CoPtCu4 [P-3m1], (10-10) surface, 6.7 Å film
functional: HSE12s
N(E) within ~0.2 eV of E_F: 0.272 states/eV per atom
degree of spin polarisation around E_F: -8.79 %
maximum local spin moment: 2.163 μ_B

ZrRuIn [Cmcm, orthorhombic]
functional: OFR2
N(E) within ~0.2 eV of E_F: 0.689 states/eV per atom

Ba2SnBi2 [P4/mbm, tetragonal]
functional: r²SCAN+SOC
remark: doubtful
N(E) within ~0.2 eV of E_F: 0.445 states/eV per atom

PdAg3, (100) thin film, ~12 Å slab cut parallel to the {0001} planes of the hexagonal parent structure
functional: MS1
N(E) within ~0.2 eV of E_F: 0.267 states/eV per atom

Ag4Sn(101) slab [I4/m, tetragonal], 7.1 Å thick film
functional: GGA-PBEsol
N(E) within ~0.2 eV of E_F: 0.414 states/eV per atom

Fe3Co2Pt(10-10) slab [P-3m1, trigonal], 7.0 Å thick film
functional: r2SCAN meta-GGA
N(E) within ~0.2 eV of E_F: 0.502 states/eV per atom
degree of spin polarisation around E_F: -37.56 %

Rh4PtGa5 [P4/mmm], (101) surface, 8.6 Å film
functional: optB88-vdW
N(E) within ~0.2 eV of E_F: 0.420 states/eV per atom

Ta3Mn [P4/mmm]
functional: GGA-PBEsol
N(E) within ~0.2 eV of E_F: 0.656 states/eV per atom
mean magnitude of the group velocity on the Fermi surface: 5.761 10⁵ m/s

L12 YbIn3(111) slab, 5.3 Å thick film
functional: MVS
remark: doubtful
N(E) within ~0.2 eV of E_F: 0.331 states/eV per atom

ScNb2B4(010) slab [Immm, orthorhombic], 8.4 Å thick film
functional: optB88-vdW
N(E) within ~0.2 eV of E_F: 0.656 states/eV per atom

TaRh3, (111) thin film, ≈11 Å thick, Rh → Co substitution at the outermost Rh sites
functional: HSE06 hybrid DFT
N(E) within ~0.2 eV of E_F: 0.250 states/eV per atom
degree of spin polarisation around E_F: -23.09 %
maximum local spin moment: 1.965 μ_B

V5Cr4(100) slab [I4/mmm, tetragonal], 8.7 Å thick film
functional: r2SCAN meta-GGA
N(E) within ~0.2 eV of E_F: 1.130 states/eV per atom

Ta3Au(110) slab [P4/mmm, tetragonal], 9.5 Å thick film
functional: r²SCAN+rVV10
remark: doubtful
N(E) within ~0.2 eV of E_F: 0.869 states/eV per atom

TiPt2Cu [P4/mmm], (110) surface, 6.8 Å film
functional: GGA-PBEsol
N(E) within ~0.2 eV of E_F: 0.435 states/eV per atom

Sc2AgGa [P4/mmm], (110) surface, 11.7 Å film
functional: DFT-LDA
N(E) within ~0.2 eV of E_F: 0.966 states/eV per atom

Ti3WIr2(110) slab [P4/mmm, tetragonal], 8.8 Å thick film
functional: rev-vdW-DF2
N(E) within ~0.2 eV of E_F: 0.903 states/eV per atom

Ru2PtNiAl4 [P4/mmm], (110) surface, 4.3 Å film
functional: vdW-DF3-opt1
remark: doubtful
N(E) within ~0.2 eV of E_F: 0.786 states/eV per atom

La2Pd4InAl(10-10) slab [P-3m1, trigonal], 3.9 Å thick film
functional: r2SCAN meta-GGA
N(E) within ~0.2 eV of E_F: 0.706 states/eV per atom

AuAl8(001) slab [I4/mmm, tetragonal], 8.0 Å thick film
functional: HSE06 hybrid DFT
N(E) within ~0.2 eV of E_F: 0.358 states/eV per atom

LuPtSn(10-10) slab [P-62m, hexagonal], 12.8 Å thick film
functional: vdW-DF2
N(E) within ~0.2 eV of E_F: 0.567 states/eV per atom

Y2ScGe2 [P4/mbm, tetragonal]
functional: r2SCAN meta-GGA
N(E) within ~0.2 eV of E_F: 0.750 states/eV per atom

Ni3Sn(10-10) slab [P6_3/mmc, hexagonal], 13.6 Å thick film
functional: HSE03
N(E) within ~0.2 eV of E_F: 0.490 states/eV per atom

Ba2Sr2Zn, (001) thin film, film thickness ~13 Å, plane indexed on the ordered lattice, Eu replacing the outermost Sr atoms
functional: HSE06 hybrid DFT
N(E) within ~0.2 eV of E_F: 0.780 states/eV per atom
degree of spin polarisation around E_F: 29.40 %
maximum local spin moment: 7.338 μ_B

SrAgCu(100) slab [I-4m2, tetragonal], 4.3 Å thick film
functional: HISS
remark: doubtful
N(E) within ~0.2 eV of E_F: 0.312 states/eV per atom